PBEsol gives the band of the bend of SiH bonded to three Si (4 modes per cell) at the reacting site before the step H* + H* → H2(g) (at two bonded surface atoms (Si-H and Si-H)) on H-covered Si(110) (1.3 nm² cell) (remark: not checked against measurements) an IR intensity per cell with the field normal to the surface of 1.8 km/mol.
PBEsol gives the band of the rock of CH3 bonded to O (4 modes per cell) at the reacting site after the step O-H* + Si(nPr)(OMe)3 → O-Si(nPr)(OMe)2* + MeOH on hydroxylated (101) face of α-cristobalite SiO2 with 4.9 OH nm⁻² present as single silanols (1.6 nm² surface cell) (remark: not checked against measurements; the product may have lower forms; rough, from few k-points) an infrared band strength per cell, summed over the two in-plane axes of 110 km/mol.